Calculated properties

## GaCl3 adsorbed on bare Cu(111), coverage 1.14 per nm², reacted: split into GaCl (on Cu) and 2 × Cl (on Cu), 2 Ga-Cl bonds opened
r2SCAN+rVV10 results
length of the shortest adsorbate-to-surface Ga-Cu bond: 2.38 Å
length of the shortest adsorbate-to-surface Cl-Cu bond: 2.34 Å